DFT results

Calculations on SnSiBi₂Te₆ [P31m] with revPBE0 (remark: doubtful: it includes the strain energy of another functional's geometry) yield a mixing energy relative to SnBiTe₃ and SiBiTe₃ in the P3̄1m structure of 7.351 meV/atom.